DFT results

low-density amorphous InGaZnO<sub>4</sub> (5.53 g/cm³), O atom (bonded to 1 In and 2 Ga; 2.90 Å from the defect) at an O vacancy (charge +2; the missing O was bonded to 2 In and 1 Ga; nearest metals In at 2.2 Å, Ga at 2.3 Å, In at 2.4 Å, In at 3.3 Å and Ga at 3.6 Å) by r2SCAN meta-GGA (remark: such values missed their lab check; a learned potential made the glass) => ¹⁷O quadrupolar coupling constant C_Q 5.82 MHz, electric-field-gradient (EFG) asymmetry η 0.40